RhCu6Au2 (space group P6/mmm) by r2SCAN -> number of electrons in occupied 4d states per Rh atom 8.5, occupied Rh 4d band centre relative to EF -2.26 eV, number of electrons in occupied 3d states per Cu atom 9.8, occupied Cu 3d band centre relative to EF -2.63 eV, number of electrons in occupied 5d states per Au atom 9.7, occupied Au 5d band centre relative to EF -4.94 eV
C14H20N2NiO8S2 (space group P-1) by r2SCAN+rVV10 -> number of electrons in occupied 2p states per C atom 2.6, centroid of the occupied C 2p PDOS (E_VBM = 0) -5.78 eV, number of electrons in occupied 2p states per O atom 4.9, centroid of the occupied O 2p PDOS (E_VBM = 0) -4.39 eV, number of electrons in occupied 3p states per S atom 3.8, centroid of the occupied S 3p PDOS (E_VBM = 0) -3.32 eV
Ac1 Na2 O6 Os1 (space group P21/c) by r2SCAN -> number of electrons in occupied 2p states per O atom 4.8, occupied O 2p band centre relative to EF -3.43 eV
Ca1 Ga2 Zn5 (space group Immm) by r2SCAN -> number of electrons in occupied 3d states per Zn atom 10, occupied Zn 3d band centre relative to EF -7.71 eV, number of electrons in occupied 4s states per Ga atom 1.6, occupied Ga 4s band centre relative to EF -6.76 eV, number of electrons in occupied 4p states per Ga atom 3.6, occupied Ga 4p band centre relative to EF -3.01 eV
Fe1 Mn1 Ti2 (space group P4/mmm) by r2SCAN -> number of electrons in occupied 3d states per Ti atom 3.0, occupied Ti 3d band centre relative to EF -1.86 eV, number of electrons in occupied 3d states per Mn atom 6.0, occupied Mn 3d band centre relative to EF -1.57 eV, number of electrons in occupied 3d states per Fe atom 7.0, occupied Fe 3d band centre relative to EF -1.73 eV
N6 Sr3 U1 Y2 (space group C2/m) by r2SCAN -> number of electrons in occupied 4d states per Y atom 1.5, centroid of the occupied Y 4d PDOS (E_VBM = 0) -1.54 eV, number of electrons in occupied 6d states per U atom 2.0, centroid of the occupied U 6d PDOS (E_VBM = 0) -2.14 eV, number of electrons in occupied 5f states per U atom 2.6, centroid of the occupied U 5f PDOS (E_VBM = 0) -0.91 eV
Au3 Yb5 (space group I4/mcm) by r2SCAN -> number of electrons in occupied 5d states per Yb atom 1.7, occupied Yb 5d band centre relative to EF -2.58 eV, number of electrons in occupied 4f states per Yb atom 13.8, occupied Yb 4f band centre relative to EF -0.34 eV, number of electrons in occupied 5d states per Au atom 9.6, occupied Au 5d band centre relative to EF -5.09 eV
Ag1 Ga1 Ge2 Se6 (space group Cc) by r2SCAN+rVV10 -> number of electrons in occupied 4d states per Ag atom 9.9, centroid of the occupied Ag 4d PDOS (E_VBM = 0) -2.90 eV, number of electrons in occupied 4s states per Ga atom 1.0, centroid of the occupied Ga 4s PDOS (E_VBM = 0) -7.22 eV, number of electrons in occupied 4p states per Ga atom 1.7, number of electrons in occupied 4s states per Ge atom 1.3
Ni1 Pt1 Rh1 Ti1 (space group Pmmm) by r2SCAN -> number of electrons in occupied 5d states per Pt atom 8.9, occupied Pt 5d band centre relative to EF -4.13 eV
Tl3OI (space group P63/mmc) by r2SCAN+rVV10 -> number of electrons in occupied 5p states per I atom 5.2, centroid of the occupied I 5p PDOS (E_VBM = 0) -2.19 eV
Bi2 Cu1 Fr5 (space group R-3m) by r2SCAN+rVV10 -> number of electrons in occupied 3d states per Cu atom 9.8, centroid of the occupied Cu 3d PDOS (E_VBM = 0) -1.91 eV, number of electrons in occupied 6s states per Bi atom 1.8, centroid of the occupied Bi 6s PDOS (E_VBM = 0) -9.69 eV, number of electrons in occupied 6p states per Bi atom 4.6, centroid of the occupied Bi 6p PDOS (E_VBM = 0) -0.92 eV
Ca2Ag5 (space group Ibam) by r2SCAN -> number of electrons in occupied 4d states per Ag atom 9.9, occupied Ag 4d band centre relative to EF -4.96 eV
La3 N3 Ni2 Si2 (space group I4/mmm) by r2SCAN -> number of electrons in occupied 3p states per Si atom 2.5, occupied Si 3p band centre relative to EF -3.89 eV, number of electrons in occupied 2p states per N atom 4.0, occupied N 2p band centre relative to EF -3.04 eV
Br6 Ca1 In1 Pu1 (space group P-31c) by r2SCAN+U -> number of electrons in occupied 4p states per Br atom 5.5, centroid of the occupied Br 4p PDOS (E_VBM = 0) -2.26 eV
Au1 La4 Sn8 (space group Pmm2) by r2SCAN -> number of electrons in occupied 5d states per La atom 2.2, occupied La 5d band centre relative to EF -1.96 eV, number of electrons in occupied 4f states per La atom 0.1, occupied La 4f band centre relative to EF -1.37 eV, number of electrons in occupied 5d states per Au atom 9.6, occupied Au 5d band centre relative to EF -5.28 eV
Pd9AgZn2 (space group P4/mmm) by r2SCAN -> number of electrons in occupied 4d states per Pd atom 9.4, occupied Pd 4d band centre relative to EF -2.52 eV, number of electrons in occupied 4d states per Ag atom 9.8, occupied Ag 4d band centre relative to EF -4.42 eV, number of electrons in occupied 3d states per Zn atom 10, occupied Zn 3d band centre relative to EF -6.99 eV